First-principles data

With r2SCAN+rVV10 with HSE06 band edges, we obtain for hexagonal Cr2AlC(0001)/rock-salt MgO(100) (remark: this method failed a lab check: a barrier's change between two metals on one substrate) an n-type SBH of 2.42 eV and a p-type SBH of 4.27 eV.
With r2SCAN+rVV10 with HSE06 band edges, we obtain for fcc Au(111)/rhombohedral Ga7Te10(01-12) (remark: this method failed a lab check: a barrier's change between two metals on one substrate) an n-type SBH of 0.772 eV and a p-type SBH of 0.715 eV.
With r2SCAN+rVV10 with HSE06 band edges, we obtain for cubic TiIr3(111)/trigonal SrSb2O6(11-20) (remark: this method failed a lab check: a barrier's change between two metals on one substrate) an n-type SBH of 0.707 eV and a p-type SBH of 4.15 eV.
Calculations on tetragonal HfSiS(001)/cubic MgAl2O4(100) with r2SCAN+rVV10 with HSE06 band edges (remark: this method failed a lab check: a barrier's change between two metals on one substrate) yield an n-type SBH of 1.66 eV and a p-type SBH of 5.61 eV.
With r2SCAN+rVV10 with HSE06 band edges, we obtain for hexagonal Ti2GaC(0001)/rock-salt MgO(100) (remark: this method failed a lab check: a barrier's change between two metals on one substrate) an n-type SBH of 2.31 eV and a p-type SBH of 4.38 eV.
With r2SCAN+rVV10 with HSE06 band edges, we obtain for P6222 NbSi2(10-10) on F-43m BAs(110) (remark: this method failed a lab check: a barrier's change between two metals on one substrate) an n-type SBH of 1.45 eV and a p-type SBH of 0.308 eV.
Calculations on Fm-3m Au(111) on Fm-3m HgF2(111) with r2SCAN+rVV10 with HSE06 band edges (remark: this method failed a lab check: a barrier's change between two metals on one substrate) yield an n-type SBH of 0.0642 eV and a p-type SBH of 2.42 eV.
With r2SCAN+rVV10 with HSE06 band edges, we obtain for Pm-3m CuAu3(100) on Fm-3m LiF(100) (remark: this method failed a lab check: a barrier's change between two metals on one substrate) an n-type SBH of 6.31 eV and a p-type SBH of 5.54 eV.
Calculations on the CoSi/GaSb(110) contact with r2SCAN with HSE06 band edges (remark: this method failed a lab check: a barrier's change between two contacts on one III–V crystal; this method failed a lab check: a barrier's change between two nitrides or other such compounds on Si or Ge) yield an n-type SBH of 0.251 eV and a p-type SBH of 0.286 eV.
Experiment gives Al on AlN a Schottky barrier for electrons of 1.76 eV (film). With r2SCAN+rVV10 with HSE06 band edges, we obtain for fcc Al(100)/hexagonal AlN(10-10), lattice match 2 (remark: this method failed a lab check: a barrier's change between two metals on one substrate) an n-type SBH of 2.42 eV and a p-type SBH of 3.22 eV.
With r2SCAN+rVV10 with HSE06 band edges, we obtain for L21 Co2FeAl(100)/tetragonal Ba2SnO4(001) (remark: this method failed a lab check: a barrier's change between two metals on one substrate) an n-type SBH of 0.644 eV and a p-type SBH of 3.78 eV.
Calculations on rhombohedral HgIn(01-12)/cubic Si(100) with r2SCAN+rVV10 with HSE06 band edges (remark: this method failed a lab check: a barrier's change between two metals on one substrate) yield an n-type SBH of 0.558 eV and a p-type SBH of 0.558 eV.
With r2SCAN with HSE06 band edges, we obtain for the ScSi/In2AsP(001) contact (remark: this method failed a lab check: a barrier's change between two contacts on one III–V crystal; this method failed a lab check: a barrier's change between two nitrides or other such compounds on Si or Ge) an n-type SBH of -0.156 eV and a p-type SBH of 0.907 eV.
Calculations on the Ru2Si/BP(110) contact with r2SCAN with HSE06 band edges (remark: this method failed a lab check: a barrier's change between two contacts on one III–V crystal; this method failed a lab check: a barrier's change between two nitrides or other such compounds on Si or Ge) yield an n-type SBH of 1.37 eV and a p-type SBH of 0.579 eV.
Calculations on Pa-3 PdSb2(100) on Fm-3m RbH(100) with r2SCAN+rVV10 with HSE06 band edges (remark: this method failed a lab check: a barrier's change between two metals on one substrate) yield an n-type SBH of 2.47 eV and a p-type SBH of 1.43 eV.
With r2SCAN+rVV10 with HSE06 band edges, we obtain for R-3m PtCoO2(0001) on Pmc21 AlGaN2(100) [wurtzite (11-20)] (remark: this method failed a lab check: a barrier's change between two metals on one substrate) an n-type SBH of 2.99 eV and a p-type SBH of 1.39 eV.
With r2SCAN+rVV10 with HSE06 band edges, we obtain for Pm-3m FeCo(110) on Pm-3m KZnF3(100), fit 2 (remark: this method failed a lab check: a barrier's change between two metals on one substrate) an n-type SBH of 2.50 eV and a p-type SBH of 3.87 eV.
With r2SCAN+rVV10 with HSE06 band edges, we obtain for NbS2/1L MoSSe (S side down) (remark: this method failed a lab check: a barrier's change between two contacts, against spectra) an n-type SBH of 1.51 eV and a p-type SBH of 0.440 eV.
With r2SCAN with HSE06 band edges, we obtain for PtSi on ZnS(110) (remark: this method failed a lab check: a barrier's change between two contacts on one III–V crystal; this method failed a lab check: a barrier's change between two nitrides or other such compounds on Si or Ge) an n-type SBH of 1.71 eV and a p-type SBH of 1.64 eV.
Calculations on fcc Au(110)/tetragonal InGaP2(100) [zincblende (110)] with r2SCAN+rVV10 with HSE06 band edges (remark: this method failed a lab check: a barrier's change between two metals on one substrate) yield an n-type SBH of 1.02 eV and a p-type SBH of 0.762 eV.
With r2SCAN+rVV10 with HSE06 band edges, we obtain for R-3m PdCoO2(01-15) on Fm-3m NaCl(100) (remark: this method failed a lab check: a barrier's change between two metals on one substrate) an n-type SBH of 2.45 eV and a p-type SBH of 4.24 eV.
With r2SCAN+rVV10 with HSE06 band edges, we obtain for Ru(0001)/CuAlO2(01−12) (delafossite type) an n-type SBH of 1.73 eV.
Calculations on hexagonal Zr3Al3C5(0001)/hexagonal InGaO3(0001) with r2SCAN+rVV10 with HSE06 band edges (remark: this method failed a lab check: a barrier's change between two metals on one substrate) yield an n-type SBH of 2.08 eV and a p-type SBH of 1.22 eV.
Experimentally, Cu on CdSe has a Schottky barrier for electrons of 0.33 eV (298 K, vacuum-cleaved surface, photoresponse). Calculations on Cu on CdSe(10-10) with r2SCAN with HSE06 band edges (remark: this method failed a lab check: a barrier's change between two contacts on one III–V crystal; this method failed a lab check: a barrier's change between two nitrides or other such compounds on Si or Ge) yield an n-type SBH of -0.0121 eV and a p-type SBH of 1.43 eV.